Calculated properties

DFT (r2SCAN) predicts that SrCaSi [Pnma] has a longest distance from Sr to its first shell of neighbours of 3.810 Å.